A neutral Ni-on-Mn antisite in Mn2Fe5Ni3 (P2/m) (40-atom supercell, referenced to the pure elements) was studied in DFT (PBEsol) (remark: doubtful), where its E_form equals -0.09 eV. Ba2LaAg6 (10-10) (P6/mmm) (21.6 Å slab) was studied in DFT (PBEsol), where its work function Φ equals 2.97 eV. A neutral interstitial F atom in ordered Li3As0.5Sb0.5 (P-6m2) (24-atom supercell, referenced to the pure elements) was studied in AM05 (remark: doubtful: it includes the strain energy of another functional's geometry), where its E_form equals -4.14 eV. Within DFT-LDA, Sb substituting for Ga (site 1 of 2) in hexagonal Ga2S3 (P61) (1 in 12) (remark: doubtful: it includes the strain energy of another functional's geometry) is found to have an energy of substitution of 2.11 eV. W incorporated on the Ta sublattice in TaCo2 (Fd-3m) (1 in every 8 substituted) was studied in r²SCAN-L (remark: doubtful), where its net magnetic moment of the simulation cell (spin only) equals 5.412 μ_B. A neutral vacancy on the Zn sublattice in TaRhCoZn (F-43m) (32-atom supercell, referenced to the pure elements) was studied in r²SCAN+rVV10, where its E_form equals 2.61 eV. Within DFT (r2SCAN), a neutral Sb-on-In antisite (next to 1 As and 3 Sb) in ordered InP0.5As0.25Sb0.25 (P3m1) (32-atom supercell, referenced to the pure elements) is found to have an E_form of 1.60 eV. Within DFT (PBEsol), RuAl6Si2 (P-62m) is found to have an elastic stiffness constant C33 of 157.8 GPa, an elastic stiffness constant C44 of 55.46 GPa, a Poisson's ratio (Voigt–Reuss–Hill average) of 0.263, an isotropic aggregate VP of 7.085 km s⁻¹, a speed of sound (shear waves, polycrystal) of 4.019 km s⁻¹ and an elastic Debye temperature θD of 531.1 K.